coloradoite (HgTe) | DFT-r2SCAN | lattice constant a: 6.578 Å | density: 7.658 g/cm³ | mean distance to the nearest neighbour: 2.848 Å [observed: a = 6.43 Å (300 K), density 8.12 g/cm³ (zincblende, calculated from unit cell)]
CaHfLa2Zn4 in R-3m, rhombohedral, -1% axial strain in the [0001] direction | DFT-PBEsol | lattice constant a: 5.040 Å | lattice constant c: 24.54 Å | density: 6.994 g/cm³ | mean distance to the nearest neighbour: 2.954 Å | shortest distance from Ca to its first shell of neighbours: 3.162 Å | longest distance from Ca to its first shell of neighbours: 3.550 Å
Re2S7SeSn2 in P3m1, trigonal | PBE+D3(BJ) | lattice constant a: 3.437 Å | lattice constant c: 23.47 Å | density: 6.316 g/cm³ | mean distance to the nearest neighbour: 2.505 Å | shortest distance from Se to its first shell of neighbours: 2.531 Å | longest distance from Se to its first shell of neighbours: 2.531 Å
GeO8Si2Sn in C2, monoclinic | DFT-r2SCAN | lattice constant a: 7.113 Å | lattice constant b: 7.089 Å | lattice constant c: 7.184 Å | density: 3.443 g/cm³ | mean distance to the nearest neighbour: 1.660 Å | β of the conventional cell: 90.11 °
Co2Pt3Si10 in I4/mmm, tetragonal, under biaxial strain of +2.4% in the (001) plane | DFT-r2SCAN | lattice constant a: 3.953 Å | lattice constant c: 28.21 Å | density: 7.414 g/cm³ | mean distance to the nearest neighbour: 2.390 Å | shortest distance from Si to its first shell of neighbours: 2.339 Å | longest distance from Si to its first shell of neighbours: 2.795 Å
Ni3Pt in Pmmm, orthorhombic, +1.6% axial strain in the [010] direction | DFT-PBEsol | lattice constant a: 2.586 Å | lattice constant b: 3.574 Å | lattice constant c: 5.078 Å | density: 13.13 g/cm³ | mean distance to the nearest neighbour: 2.467 Å | shortest distance from Ni to its first shell of neighbours: 2.409 Å
Ni3Cu3Sn2 in R3m | DFT-PBEsol | lattice constant a: 4.192 Å | lattice constant c: 20.60 Å | density: 9.595 g/cm³ | mean distance to the nearest neighbour: 2.557 Å | shortest distance from Ni to its first shell of neighbours: 2.550 Å | longest distance from Ni to its first shell of neighbours: 2.596 Å
alpha-CsCl in Pm-3m | DFT-PBEsol | lattice constant a: 4.063 Å | density: 4.169 g/cm³ | mean distance to the nearest neighbour: 3.518 Å | shortest distance from Cl to its first shell of neighbours: 3.518 Å | longest distance from Cl to its first shell of neighbours: 3.518 Å [observed: a = 4.123 Å, density 3.99 g/cm³ (CsCl type, 293 K, X-ray density)]
CuIn2 in I4/mmm, tetragonal | PBE+D3(BJ) | lattice constant a: 3.092 Å | lattice constant c: 12.48 Å | density: 8.162 g/cm³ | mean distance to the nearest neighbour: 2.835 Å
Ga3InSSe3 in P3m1, trigonal, +1.5% axial strain in the [1-100] direction | PBE+D3(BJ) | lattice constant a: 3.827 Å | lattice constant c: 15.89 Å | density: 4.931 g/cm³ | mean distance to the nearest neighbour: 2.486 Å | shortest distance from S to its first shell of neighbours: 2.406 Å | longest distance from S to its first shell of neighbours: 2.424 Å
wurtzite CSi, under biaxial strain of +0.5% in the (0001) plane | DFT-PBE | lattice constant a: 3.107 Å | lattice constant c: 5.069 Å | density: 3.142 g/cm³ | mean distance to the nearest neighbour: 1.900 Å | shortest distance from C to its first shell of neighbours: 1.900 Å | longest distance from C to its first shell of neighbours: 1.908 Å [observed: unstrained CSi (2H wurtzite, P63mc): density 3.2 g/cm³ (single crystal, X-ray density, X-ray diffraction); unstrained CSi (α, hexagonal, P63mc): a = 3.082, c = 5.039 Å]
Al2AsGa2P3 in Pm, monoclinic, +1.6% axial strain in the [100] direction | DFT-PBEsol | lattice constant a: 6.497 Å | lattice constant b: 3.874 Å | lattice constant c: 6.704 Å | density: 3.555 g/cm³ | mean distance to the nearest neighbour: 2.375 Å | shortest distance from Ga to its first shell of neighbours: 2.369 Å
Co3Er3Hg in Cmcm, orthorhombic | DFT-PBE | lattice constant a: 4.223 Å | lattice constant b: 9.851 Å | lattice constant c: 13.00 Å
2H-SSeW | PBE+D3(BJ) | lattice constant a: 3.215 Å | lattice constant c: 12.44 Å | density: 8.796 g/cm³ | mean distance to the nearest neighbour: 2.451 Å | shortest distance from Se to its first shell of neighbours: 2.531 Å | longest distance from Se to its first shell of neighbours: 2.531 Å
C6NbSi5 in P3m1, trigonal, under biaxial strain of -0.8% in the (0001) plane | DFT-PBEsol | lattice constant a: 3.091 Å | lattice constant c: 15.69 Å | density: 3.905 g/cm³ | mean distance to the nearest neighbour: 1.899 Å | shortest distance from Si to its first shell of neighbours: 1.882 Å | longest distance from Si to its first shell of neighbours: 1.919 Å
CrNbS4 in P-6m2, hexagonal | rVV10 (remark: doubtful) | lattice constant a: 3.240 Å | lattice constant c: 12.12 Å | density: 4.118 g/cm³ | mean distance to the nearest neighbour: 2.416 Å | shortest distance from Nb to its first shell of neighbours: 2.474 Å | longest distance from Nb to its first shell of neighbours: 2.474 Å